DFT results

HfTl on amorphous SiO2 by r2SCAN (remark: a learned potential made the glass) → effective work function of the metal on the dielectric 4.005 eV, metal work function after separation from the dielectric 3.971 eV, work of separation W_sep without relaxation 0.193 J/m^2
crystalline MoN on a-HfSiO4, with 4.5 O/nm² at the interface by r2SCAN (remark: a learned potential made the glass; this method failed its lab check) → effective work function of the metal on the dielectric 5.350 eV
largely disordered AlZr on a-ZrO2, with 4.5 O/nm² at the interface by r2SCAN (remark: a learned potential made the glass; this method failed its lab check) → effective work function of the metal on the dielectric 3.639 eV
largely disordered Zr3Ca on amorphous ZrO2 by r2SCAN (remark: a learned potential made the glass; this method failed its lab check) → effective work function of the metal on the dielectric 3.648 eV
crystalline Ta3WC4 on amorphous ZrO2 with 4.5 O/nm² between them by r2SCAN (remark: a learned potential made the glass; this method failed its lab check) → effective work function of the metal on the dielectric 5.063 eV
crystalline W3Os on amorphous ZrO2 by r2SCAN (remark: a learned potential made the glass; this method failed its lab check) → effective work function of the metal on the dielectric 4.204 eV
crystalline Nb3AlN4 on a-ZrO2, with 2 O/nm² at the interface by r2SCAN (remark: a learned potential made the glass; this method failed its lab check) → effective work function of the metal on the dielectric 4.086 eV
largely disordered NiTl on amorphous ZrO2 with 4.5 O/nm² between them by r2SCAN (remark: a learned potential made the glass; this method failed its lab check) → effective work function of the metal on the dielectric 4.758 eV
crystalline W3Hf on a-ZrO2, with 7 O/nm² at the interface by r2SCAN (remark: a learned potential made the glass; this method failed its lab check) → effective work function of the metal on the dielectric 3.933 eV
crystalline MoWC2 on a-HfO2, with 2 O/nm² at the interface by r2SCAN (remark: a learned potential made the glass; this method failed its lab check) → effective work function of the metal on the dielectric 4.984 eV
CrSi3 on a-Al2O3 by r2SCAN (remark: a learned potential made the glass; this method failed a lab check: effective work function on HfO₂) → effective work function of the metal on the dielectric 4.227 eV
Pd3Ta on a-Al2O3 by r2SCAN (remark: a learned potential made the glass; this method failed a lab check: effective work function on HfO₂) → effective work function of the metal on the dielectric 4.529 eV
Os3Ta on amorphous HfO2 by r2SCAN (remark: a learned potential made the glass; this method failed a lab check: effective work function on HfO₂) → effective work function of the metal on the dielectric 4.127 eV
crystalline Mo3Ta on a-Al2O3, with 4.5 O/nm² at the interface by r2SCAN (remark: a learned potential made the glass; this method failed its lab check) → effective work function of the metal on the dielectric 4.511 eV
crystalline TaTi on a-HfO2, with 2 O/nm² at the interface by r2SCAN (remark: a learned potential made the glass; this method failed its lab check) → effective work function of the metal on the dielectric 3.635 eV
crystalline W3Ir on a-HfSiO4, with 4.5 O/nm² at the interface by r2SCAN (remark: a learned potential made the glass; this method failed its lab check) → effective work function of the metal on the dielectric 4.878 eV